Crystal & Symmetry & Case & Theory & Remark & Result \\
\hline
ordered WS₀.₅Se₁.₅ & - & ultrathin sheet & DFT (PBEsol) & doubtful & mean electron mass 0.46 m_e \\
ordered W₀.₅Mo₀.₅SSe & P3m1 & biaxial ε∥ = +2.4%, (0001) plane & PBE+D3(BJ) & - & volume 19.3 Å³/atom \\
InNaS & P4/mmm & - & DFT-LDA & - & volume 25.3 Å³/atom \\
AgAuSn & I4/mmm & +1.5% uniaxial strain along [110] & DFT (PBEsol) & doubtful & energy relative to the unstrained cell 1.674 meV/atom \\